Within DFT-PBEsol, Ge3Hf3N8 (R-3m) (biaxial ε_∥ = +1.5%, (11-20) plane) (remark: without LO-TO splitting) is found to have a highest optical phonon frequency at Γ of 825 cm^-1.
Within DFT-r2SCAN, Al4As4CdS (R3m) (biaxial ε_∥ = +0.5%, (10-10) plane) (remark: without LO-TO splitting) is found to have a highest optical phonon frequency at Γ of 452 cm^-1.
NbPt2 (Immm) (uniaxial ε_[010] = +3%, ε_⊥ = 0) was studied in CHGNet 0.3.0 (machine-learned potential) (remark: doubtful: it relaxed to a cell whose proportions differ from the given one's by over 8%; without LO-TO splitting), where its highest optical phonon frequency at Γ equals 99 cm^-1.
Within EAM (force field), Al4CoPt3 (R3) (at a pressure of 3 GPa) (remark: without LO-TO splitting) is found to have a highest optical phonon frequency at Γ of 332 cm^-1.